| Formula | Symmetry | System | Method | Result |
|---|---|---|---|---|
| InTe8Zr4 | R-3m, No. 166 | - | r2SCAN | density of states N(E) averaged over approximately EF ± 0.4 eV 0.393 states/eV per atom |
| CaNb3O8 | P1, No. 1 | Ti(Nb) center (site 3 of 3), site fraction 1/9 | r2SCAN | substitutional energy -1.92 eV |
| CrF6Mo | R-3, No. 148 | Bi(Mo) center, site fraction 1/4 | HSE06 | cell parameter a 5.268 Å; c-axis lattice parameter 13.94 Å; average distance from the dopant site to its 6 nearest neighbors 2.237 Å; relative change in volume per atom 4.060 % |
| (010)-oriented Al4CuNi2 surface | Amm2, No. 38 | thickness t = 6.9 Å | HSE06 | calculated bandgap energy 0.00 eV |